| compound | space group | method | remark | highest-frequency Γ mode without LO–TO splitting [cm^-1] |
|---|---|---|---|---|
| Zr3MoIr2 | Cmmm | DFT-PBEsol | without LO-TO splitting | 230 |